First-principles data

Within ωB97M-V//r2SCAN+rVV10, the etch step (*Si)3SiH + HF(g) + NH3(g) → (*Si)3SiF + H2(g) + NH3(g) (HF replacing H, with NH3 as the proton's relay) on Si(111) covered by 1 ML H (one per top Si atom) (1.15 nm² cell) (remark: r2SCAN+rVV10 missed its lab check on barriers) is found to have an intrinsic barrier from the adsorbed state of 0.82 eV, an energy of the TS referenced to the separated reactants of 0.03 eV and a backward barrier from the adsorbed product state of 1.18 eV.

Si substituting for Au at an intrinsic stacking fault (ISF) on (111) in Au [No. 225] (relative to its site in the bulk) was studied in r2SCAN (VASP) (remark: not checked against measurements; a lower structure may be missing), where its relative energy of the site with local hexagonal stacking at a distance of 1.2 Å from the middle of the fault equals -0.048 eV, its site energy ΔE in a cubic (ABC) stacking environment, 3.6 Å from the central plane of the planar defect equals -0.029 eV, its site energy ΔE in a cubic (ABC) stacking environment, 6.0 Å from the central plane of the planar defect equals -0.016 eV and its site energy ΔE in a cubic (ABC) stacking environment, 10.7 Å from the central plane of the planar defect equals 0.001 eV.

The etch step (*N)SnF3 + HF(g) + H2O(g) → *NH + H2O(g) + SnF4(g) (HF breaking the last Sn-N back bond, with H2O as the proton's relay; once the site has reacted with 2 HF; Sn in place of the reacting Si atom; the site also has a dative bond to *NH; the site also has a dative bond to *NH2) on β-phase Si3N4 (0001) surface functionalized with NH2 at 6.0 groups/nm² and NH at 6.0 groups/nm² (1.50 nm² cell) was studied in r2SCAN+rVV10 (remark: the saddle covers only part of the step), where its zero-point energy term ΔZPE in the reaction barrier from the adsorbed state equals 0.03 eV and its ZPE correction to the transition-state energy relative to the separated reactants equals 0.21 eV.

Within CCSD(T)//ωB97X-D3(BJ), the electron-induced heterolytic cleavage TaOBr → TaO⁺ + Br⁻ in the gas phase (remark: not checked against measurements; a ground state's spin is unsure) is found to have an Eth (thermochemical, 0 K) of 8.25 eV.

Within r2SCAN, C [No. 227] (under a constant hydrostatic tension of 2 GPa, in tension along [100], other stresses relaxed, stress and strain counted from the hydrostatic state) is found to have an interatomic distance for the most elongated C–C neighbor pair under 27.5% tensile strain of 1.708 angstrom, an interatomic distance for the most elongated C–C neighbor pair under 30% tensile strain of 1.726 angstrom, an interatomic distance for the most elongated C–C neighbor pair under 32.5% tensile strain of 1.746 angstrom, an interatomic distance for the most elongated C–C neighbor pair under 35% tensile strain of 1.766 angstrom, an interatomic distance for the most elongated C–C neighbor pair under 37.5% tensile strain of 1.786 angstrom and an interatomic distance for the most elongated C–C neighbor pair under 40% tensile strain of 1.807 angstrom.

Within r2SCAN+rVV10//rev-vdW-DF2, the reaction cyclo[CH(Si)CHCHCHCH]* → (Cp)* + Si* on Si-terminated Mo3Si(110) (remark: not checked against measurements) is found to have a reaction energy with each species adsorbed separately of -0.38 eV.

Within r2SCAN-D4//ωB97X-D3(BJ), the process YHCl2(g) + e⁻ → YHCl(g) + Cl⁺(g) + 2e⁻ (remark: not checked against measurements) is found to have an Eth (thermochemical, 0 K) of 18.38 eV.

Within DLPNO-CCSD(T)/CBS//B3LYP-D4 plus ωB97M-V/SMD solvation with no outer waters and a literature proton hydration energy, [Al(C2H5O7P2)(H2O)4] = [Al(C2H5O7P2)(OH)(H2O)3]⁻ + H⁺ in aqueous solution (ligand, in any protonation state: 1-hydroxyethane-1,1-diphosphonate) (remark: the same calculation in ωB97M-V/SMD missed its lab check; the method's mean absolute error on like measurements is 4.4 log units) is found to have a pKa value at 25 °C of 5.0.